Simulation summary

Fr2CuAgTiS4 (C222), -2% uniaxial strain along [010]
functional: DFT (r2SCAN)
unit cell dimension a: 6.113 Å
lattice parameter b: 13.95 Å
cell length c: 5.747 Å
density ρ: 5.378 g/cm³
average nearest-neighbor distance: 2.614 Å
minimum first-shell distance around S: 2.285 Å